DFT results

Task: estimate the r²SCAN result for In2PAs (space group P4/mmm).
Answer: density of states within about 0.4 eV of the Fermi level 0.497 states/eV per atom

Task: estimate the r2SCANh result for Cr<sub>2</sub>FeKO<sub>8</sub> (space group C2/m, monoclinic) (remark: not the ground state).
Answer: calculated widest gap near the Fermi level 2.410 eV, calculated gap between filled and empty levels 2.410 eV and largest spin moment on one atom 4.105 μB

Q: What does PBEsol give for Al<sub>3</sub>Co<sub>3</sub>Ti<sub>2</sub>W (space group Amm2, orthorhombic)?
A: The formation energy is -0.25 eV per atom.

Task: estimate the PBEsol result for Y2Ga4ScAlN8 (space group Amm2).
Answer: mean electron effective mass 0.24 electron masses

Q: What does MACE-MPA-0+D3(BJ) (machine-learned potential) give for Al<sub>2</sub>In<sub>3</sub>P<sub>5</sub> (space group C2, monoclinic)?
A: The lowest optical phonon at the zone centre (negative if imaginary) is 79.48 cm⁻¹.

Q: What does r²SCAN give for a neutral missing selenium atom (VSe) (site 5 of 6) in P<sub>2</sub>Se<sub>6</sub>TlY (space group P2<sub>1</sub>, monoclinic) (40-atom cell, chemical potentials of the pure elements)?
A: The formation energy is 1.37 eV.

Q: What does MS0 give for the (001) surface of MgSe2 (space group C2/m) (9.7 Å film)?
A: The electron affinity is 3.94 eV.

Task: estimate the LDA result for MgPb<sub>2</sub>SSe<sub>2</sub> (space group P3m1, trigonal) (remark: doubtful: the gap is so narrow that the bands may be inverted).
Answer: hole mass (harmonic mean over directions) 0.203 m_e

Task: estimate the r2SCAN+SOC result for a neutral Pd vacancy in MgPd2Zn (space group I4/mmm) (32-atom cell).
Answer: density of states within about 0.4 eV of the Fermi level 0.269 states/eV per atom

Q: What does rev-vdW-DF2 give for a neutral silicon antisite on the nickel site (Si<sub>Ni</sub>) (next to 5 Si and 3 V) in Ni<sub>2</sub>Si<sub>3</sub>V (space group R3m, rhombohedral) (24-site supercell)?
A: The density of states within about 0.4 eV of the Fermi level is 0.569 states/eV per atom.

Q: What does PBEsol give for a (10-10) slab of Bi<sub>2</sub>GaHf<sub>6</sub> (space group P-62m, hexagonal) (t<sub>film</sub> = 6.6 Å)?
A: The density of states within about 0.2 eV of the Fermi level is 1.139 states/eV per atom.

Q: What does r2SCAN+rVV10 give for a lead dopant on a thallium site (PbTl) in GeI<sub>3</sub>Tl (space group Pnma, orthorhombic) (site fraction 1/8)?
A: The calculated widest gap near the Fermi level is 1.927 eV and the calculated gap between filled and empty levels is 0.000 eV.

Task: estimate the r2SCAN+rVV10 result for As14Au2Te19 (space group P1) (close pair).
Answer: shortest distance between the two Au atoms 3.040 Å

Task: estimate the HSE06 result for a (11-20) slab of AuCrTe<sub>2</sub> (space group R-3m, rhombohedral) (t<sub>film</sub> = 3.9 Å) (remark: doubtful: it includes the strain energy of another functional's geometry).
Answer: surface energy 0.39 J/m²

Q: What does r2SCAN+rVV10 give for CuF<sub>6</sub>NiSr (space group C2, monoclinic) (remark: doubtful)?
A: The mean electron effective mass is 8.79 electron masses.

Task: estimate the TPSS result for Al<sub>5</sub>InSb<sub>6</sub> (space group Pm, monoclinic) (remark: doubtful: it includes the strain energy of another functional's geometry).
Answer: formation energy -0.11 eV per atom

Task: estimate the r²SCAN result for a neutral missing antimony atom (VSb) (next to 2 Co) in AuCo<sub>3</sub>Sb<sub>12</sub> (space group R-3, rhombohedral) (32-atom cell, chemical potentials of the pure elements).
Answer: formation energy 1.92 eV

Task: estimate the mBEEF result for a (10-10) slab of Pd<sub>2</sub>RhSn<sub>3</sub>Y<sub>3</sub> (space group P-62m, hexagonal) (t<sub>film</sub> = 13.0 Å) (remark: doubtful: it includes the strain energy of another functional's geometry).
Answer: surface energy 1.31 J/m²

Task: estimate the GAM result for a (100) slab of CHf<sub>2</sub>NZr<sub>2</sub> (space group Cmmm, orthorhombic) (t<sub>film</sub> = 3.8 Å) (remark: doubtful: it includes the strain energy of another functional's geometry).
Answer: surface energy 2.32 J/m²

Task: estimate the PET-OMat-S (machine-learned potential) result for V6IrAu (space group Pm-3).
Answer: longitudinal speed of sound in a polycrystal 5.637 km/s, transverse speed of sound in a polycrystal 2.983 km/s and elastic Debye temperature 411.5 K

Task: estimate the MS-PBEl result for a hafnium dopant on a zirconium site (HfZr) (13-fold site) in AgZn<sub>2</sub>Zr<sub>3</sub> (space group P4/mmm, tetragonal) (site fraction 1/12).
Answer: density of states within about 0.4 eV of the Fermi level 0.841 states/eV per atom

Task: estimate the N12 result for AlGe<sub>3</sub>Ni<sub>4</sub>Y<sub>2</sub> (space group P-4m2, tetragonal).
Answer: calculated band gap 0.00 eV

Task: estimate the r2SCAN+SOC result for a (100) slab of PdPt<sub>2</sub>Ti<sub>2</sub> (space group P4/mbm, tetragonal) (t<sub>film</sub> = 10.9 Å).
Answer: calculated band gap 0.00 eV

Q: What does r²SCAN give for Ca<sub>4</sub>CoNi<sub>3</sub>O<sub>4</sub> (space group Fmmm, orthorhombic)?
A: The density of states within about 0.4 eV of the Fermi level is 0.205 states/eV per atom, the spin polarisation near the Fermi level is -61.04 % and the largest spin moment on one atom is 1.219 μB.

Task: estimate the PBEsol result for BaBr<sub>2</sub>H<sub>4</sub>O<sub>2</sub> (space group C2/c, monoclinic).
Answer: formation energy -1.55 eV per atom
As measured, it has a formation enthalpy of -1365 kJ/mol (monoclinic, 298 K).

Task: estimate the r²SCAN result for a neutral Sb-on-Bi antisite in Sr3Pd6Bi2Sb (space group P-3m1) (36-atom cell, from the pure elements).
Answer: formation energy -0.32 eV

Q: What does vdW-DF2 give for a (110) slab of BaCu<sub>2</sub>Sr<sub>3</sub> (space group C2/m, monoclinic) (t<sub>film</sub> = 8.3 Å)?
A: The density of states within about 0.2 eV of the Fermi level is 0.895 states/eV per atom.

Q: What does HSE06 give for a (010) slab of Cd<sub>4</sub>SeTe<sub>4</sub>Zn (space group Cm, monoclinic) (t<sub>film</sub> = 6.7 Å)?
A: The ionization potential is 5.82 eV.

Task: estimate the r²SCAN result for a (101) slab of Au<sub>3</sub>Mg<sub>2</sub>Ti (space group P4/mmm, tetragonal) (t<sub>film</sub> = 9.1 Å).
Answer: net magnetic moment 0.20 μB per atom

Q: What does r²SCAN give for a (010) slab of Mg<sub>2</sub>ScSn<sub>3</sub> (space group Cmmm, orthorhombic) (t<sub>film</sub> = 21.4 Å)?
A: The work function is 3.80 eV.

Q: What does LDA give for a tantalum dopant on a strontium site (TaSr) in tetragonal perovskite strontium hafnate (site fraction 1/8)?
A: The net spin moment of the cell is 3 μB and the largest spin moment on one atom is 1.693 μB.

Q: What does PBEsol give for Mo<sub>2</sub>NbV (space group Fm-3m, cubic)?
A: The elastic constant C44 is 62.65 GPa, the Poisson's ratio (Hill average) is 0.343, the longitudinal speed of sound in a polycrystal is 6.128 km/s, the transverse speed of sound in a polycrystal is 2.997 km/s and the elastic Debye temperature is 404.9 K.